{"compound": "hexagonal BaPd₆Sn₄", "space_group": "P6̄m2", "method": "r2SCAN meta-GGA", "first-neighbor distance r(Pd–Sn) [Å]": 2.69, "first-neighbor distance r(Ba–Sn) [Å]": 3.42}
{"compound": "NaZn(BH4)3", "space_group": "P21/c", "method": "r2SCAN meta-GGA", "first-neighbor distance r(B–H) [Å]": 1.20, "first-neighbor distance r(Zn–H) [Å]": 1.81, "first-neighbor distance r(Na–H) [Å]": 2.34}
{"compound": "monoclinic Sr₂CoNpO₆", "space_group": "P2₁/c", "method": "r²SCAN+U", "first-neighbor distance r(Np–O) [Å]": 2.06, "first-neighbor distance r(Co–O) [Å]": 2.09, "first-neighbor distance r(Sr–O) [Å]": 2.53}
{"compound": "hexagonal ZrIr₃", "space_group": "P6₃/mmc", "method": "r2SCAN meta-GGA", "Ir–Ir nearest-neighbor distance [Å]": 2.73, "first-neighbor distance r(Zr–Ir) [Å]": 2.82}
{"compound": "trigonal RbNaAg₂Se₂", "space_group": "P3̄m1", "method": "r²SCAN+rVV10", "first-neighbor distance r(Ag–Se) [Å]": 2.63, "first-neighbor distance r(Na–Ag) [Å]": 3.05, "first-neighbor distance r(Rb–Se) [Å]": 3.53}
{"compound": "monoclinic Nb₆NiRu₅", "space_group": "C2/m", "method": "r2SCAN meta-GGA", "first-neighbor distance r(Nb–Ru) [Å]": 2.67, "first-neighbor distance r(Nb–Ni) [Å]": 2.68}
{"compound": "LaCoNi2", "space_group": "R-3m", "method": "r2SCAN meta-GGA", "first-neighbor distance r(Co–Ni) [Å]": 2.38, "first-neighbor distance r(La–Ni) [Å]": 2.84}
{"compound": "orthorhombic TiNi₂Cu₂", "space_group": "Immm", "method": "r2SCAN meta-GGA", "Cu–Cu nearest-neighbor distance [Å]": 2.45, "first-neighbor distance r(Ti–Ni) [Å]": 2.51}
{"compound": "hexagonal YPdGa", "space_group": "P6̄m2", "method": "r2SCAN meta-GGA", "first-neighbor distance r(Pd–Ga) [Å]": 2.54, "first-neighbor distance r(Y–Ga) [Å]": 3.12}
{"compound": "orthorhombic Ba₃ThS₇", "space_group": "Imm2", "method": "r²SCAN+rVV10", "S–S nearest-neighbor distance [Å]": 2.10, "first-neighbor distance r(Th–S) [Å]": 2.82, "first-neighbor distance r(Ba–S) [Å]": 3.16}
{"compound": "tetragonal La₂NiPd₃As₄", "space_group": "P4̄m2", "method": "r2SCAN meta-GGA", "first-neighbor distance r(Pd–As) [Å]": 2.50, "first-neighbor distance r(Ni–As) [Å]": 2.52, "first-neighbor distance r(La–Ni) [Å]": 3.27}
{"compound": "PtSn(NH3)4Cl6", "space_group": "Cmce", "method": "r²SCAN+rVV10", "first-neighbor distance r(N–H) [Å]": 1.02, "first-neighbor distance r(Pt–N) [Å]": 2.05, "first-neighbor distance r(Sn–Cl) [Å]": 2.43}
{"compound": "TlPbDyBr6", "space_group": "P-31c", "method": "r²SCAN+rVV10", "first-neighbor distance r(Dy–Br) [Å]": 2.79, "first-neighbor distance r(Pb–Br) [Å]": 3.02, "first-neighbor distance r(Tl–Br) [Å]": 3.27}
{"compound": "orthorhombic C₈H₈Cl₄N₄Zn", "space_group": "Cmcm", "method": "r²SCAN+rVV10", "first-neighbor distance r(N–H) [Å]": 1.02, "first-neighbor distance r(C–H) [Å]": 1.08, "first-neighbor distance r(C–N) [Å]": 1.33, "first-neighbor distance r(Zn–Cl) [Å]": 2.25}
{"compound": "triclinic C₂₂H₂₄CoN₄O₈", "space_group": "P1̄", "method": "r²SCAN+rVV10", "first-neighbor distance r(H–O) [Å]": 0.97, "first-neighbor distance r(H–C) [Å]": 1.08, "first-neighbor distance r(C–O) [Å]": 1.25, "first-neighbor distance r(N–C) [Å]": 1.31, "first-neighbor distance r(N–Co) [Å]": 2.10}
{"compound": "Y5As2O10Cl", "space_group": "C2/m", "method": "r2SCAN meta-GGA", "first-neighbor distance r(As–O) [Å]": 1.76, "first-neighbor distance r(Y–O) [Å]": 2.20, "first-neighbor distance r(As–Cl) [Å]": 3.06}
{"compound": "monoclinic K₂LaPaS₄", "space_group": "P2/m", "method": "r²SCAN+rVV10", "first-neighbor distance r(Pa–S) [Å]": 2.81, "first-neighbor distance r(La–S) [Å]": 2.90, "first-neighbor distance r(K–S) [Å]": 3.15}
{"compound": "trigonal PbMgNpO₆", "space_group": "P3̄1c", "method": "r2SCAN meta-GGA", "first-neighbor distance r(Np–O) [Å]": 2.06, "first-neighbor distance r(Mg–O) [Å]": 2.09, "first-neighbor distance r(Pb–O) [Å]": 2.20}
{"compound": "monoclinic C₃H₆BiN₉O", "space_group": "P2₁/c", "method": "r²SCAN+rVV10", "first-neighbor distance r(C–H) [Å]": 1.09, "N–N nearest-neighbor distance [Å]": 1.14, "first-neighbor distance r(C–O) [Å]": 1.23, "first-neighbor distance r(Bi–N) [Å]": 2.41}
{"compound": "orthorhombic Pr₃Ni₄Ge₄", "space_group": "Immm", "method": "r2SCAN meta-GGA", "first-neighbor distance r(Ni–Ge) [Å]": 2.35, "first-neighbor distance r(Pr–Ge) [Å]": 3.11, "first-neighbor distance r(Pr–Ni) [Å]": 3.12}
{"compound": "monoclinic Ta₂Te₂Se", "space_group": "C2/m", "method": "r²SCAN+rVV10", "first-neighbor distance r(Ta–Se) [Å]": 2.70, "first-neighbor distance r(Ta–Te) [Å]": 2.80}
{"compound": "rhombohedral Rb₃CrNp₃Se₈", "space_group": "R3̄m", "method": "r²SCAN+rVV10", "first-neighbor distance r(Cr–Se) [Å]": 2.67, "first-neighbor distance r(Np–Se) [Å]": 2.89, "first-neighbor distance r(Rb–Se) [Å]": 3.38}
{"compound": "orthorhombic Pd₅Sn₂", "space_group": "Cccm", "method": "r2SCAN meta-GGA", "first-neighbor distance r(Pd–Sn) [Å]": 2.66}
{"compound": "monoclinic Mg(HSO₄)₂·H₂O", "space_group": "P2₁/c", "method": "r²SCAN+rVV10", "first-neighbor distance r(H–O) [Å]": 0.97, "first-neighbor distance r(S–O) [Å]": 1.45, "first-neighbor distance r(Mg–O) [Å]": 2.04}